{"compound": "substrate-free Hf0.5Zr0.5O2 film 6 cation layers thick, cut parallel to the (-111) plane of the monoclinic P21/c crystal", "system": "layer-ordered Hf/Zr, no adsorbates, 2 In on Hf sites with 1 O vacancy per 44 Å² cell, dopants in the middle layers", "method": "PBEsol on r²SCAN+rVV10 geometries", "remark": "not checked against measurements", "incorporation energy per In dopant from C-type In2O3, with monoclinic HfO2 as by-product [eV per In]": 0.993, "absolute value of the change in the vacuum potential jump on dopant incorporation [eV]": 0.13}